Calculations on Vac_{Sr}^0 in Sr2ZnGa4Al3 (P-4m2) (30-atom host supercell) with DFT-r2SCAN yield an average outward displacement of the defect's nearest neighbors of -0.032 angstrom and a maximum displacement of a host atom from its unrelaxed position of 0.112 angstrom. With DFT-r2SCAN, we obtain for Ge_{Si}^0 in Ba2CuGeSi2 (Fmmm) (24-atom host supercell) an average outward displacement of the defect's nearest neighbors of 0.054 angstrom and a maximum displacement of a host atom from its unrelaxed position of 0.077 angstrom. Calculations on a neutral Ti vacancy (next to 3 Mo, 8 Nb and 3 Ti) in Ti5Nb5Mo2 (C2/m) (36-atom cell) with DFT-r2SCAN yield an average outward displacement of the defect's nearest neighbors of -0.059 angstrom and a maximum displacement of a host atom from its unrelaxed position of 0.442 angstrom. With DFT-r2SCAN, we obtain for Va_{N}^0 (site 3 of 3) in Nb4VC2N3 (Amm2) (50-atom host supercell) an average outward displacement of the defect's nearest neighbors of 0.035 angstrom and a maximum displacement of a host atom from its unrelaxed position of 0.077 angstrom. Calculations on Vac_{O}^0 in infinite-layer BaCuO2 (32-atom host supercell) with DFT-r2SCAN yield an average outward displacement of the defect's nearest neighbors of 0.066 angstrom and a maximum displacement of a host atom from its unrelaxed position of 0.168 angstrom. Calculations on Vac_{Hf}^0 in ScHfN2 (R-3m) (28-atom host supercell) with DFT-r2SCAN yield an average outward displacement of the defect's nearest neighbors of 0.148 angstrom and a maximum displacement of a host atom from its unrelaxed position of 0.154 angstrom. With r2SCAN+D3(BJ), we obtain for a neutral S vacancy (site 6 of 7) in Nb2Mo2S7Se (Pm) (24-atom cell) an average outward displacement of the defect's nearest neighbors of 0.066 angstrom and a maximum displacement of a host atom from its unrelaxed position of 0.286 angstrom. With DFT-r2SCAN, we obtain for Vac_{Al}^0 in InAl2As3 (Cmc21) (36-atom host supercell) an average outward displacement of the defect's nearest neighbors of -0.097 angstrom and a maximum displacement of a host atom from its unrelaxed position of 0.169 angstrom. With DFT-r2SCAN, we obtain for Sn_{Ge}^0 (site 2 of 5) in SnSi4Ge5 (Imm2) (30-atom host supercell) an average outward displacement of the defect's nearest neighbors of 0.128 angstrom and a maximum displacement of a host atom from its unrelaxed position of 0.130 angstrom. Calculations on Vac_{Hf}^0 in HfTiN2 (P63/mmc) (32-atom host supercell) with DFT-r2SCAN yield an average outward displacement of the defect's nearest neighbors of 0.097 angstrom and a maximum displacement of a host atom from its unrelaxed position of 0.097 angstrom. With DFT-r2SCAN, we obtain for Vac_{Zn}^0 in La2Ni2Zn (Immm) (30-atom host supercell) an average outward displacement of the defect's nearest neighbors of 0.387 angstrom and a maximum displacement of a host atom from its unrelaxed position of 0.434 angstrom. Calculations on Vac_{P}^0 in BaPd4BiP2 (P4/mmm) (32-atom host supercell) with DFT-r2SCAN yield an average outward displacement of the defect's nearest neighbors of -0.067 angstrom and a maximum displacement of a host atom from its unrelaxed position of 0.082 angstrom.